Calculated properties

Calculations on the etch step (*Si)3Si• + CHF3(g) → (*Si)3SiF + CHF2(g) (the dangling bond taking F from CHF3) on Si(111) with one F on each top Si atom (1.15 nm² supercell) with r²SCAN+rVV10 (remark: not checked against measurements) yield an adsorption energy before reaction (negative if bound) of -0.23 eV, an energy of the separated products relative to the separated reactants of -0.29 eV, an energy of the adsorbed product state with respect to the separated reactants of -0.43 eV and a reaction energy of the product desorption step of 0.14 eV.

With rev-vdW-DF2//r²SCAN+rVV10, we obtain for the reaction O-Hf(NEtMe)3* + AcOH → O-Hf(NEtMe)2(OAc)* + HNEtMe (co-reactant's ligand exchange; following O-H* + Hf(NEtMe)4 → O-Hf(NEtMe)3* + HNEtMe; the grafted Hf is bonded to one O and one OH of the surface) on OH-terminated α-cristobalite SiO2(101), 4.9 single SiOH/nm² (1.63 nm² supercell) (remark: not checked against measurements) an adsorption energy before reaction (negative if bound) of -0.80 eV and a reaction energy from separated reactants to separated products, best site found of -1.15 eV.

With HSE06-D3(BJ)//r²SCAN+rVV10 with a ωB97M-V cluster correction, we obtain for the etch step (*Ge)(*GeH)(*Si)Si(OH) + HBr(g) → (*Ge)(*GeH)(*Si)SiBr + H2O(g) (HBr replacing OH) on Si0.5Ge0.5(100) with Si–OH and Ge–H on every dimer, alternating between the two sides of the row (attack on the 1.66 Å bond of Si, initial distances to O, Si, Ge and Ge of 1.66, 2.36, 2.40 and 2.47 Å respectively, 1.22 nm² slab cell) (remark: not checked against measurements; one random arrangement of the alloy) a reactant adsorption energy (negative if bound) of -0.41 eV, an E_rxn (non-interacting products minus non-interacting reactants) of -0.35 eV, an energy change on forming the adsorbed products from the separated reactants of -0.73 eV and an energy required to desorb the volatile reaction product of 0.38 eV.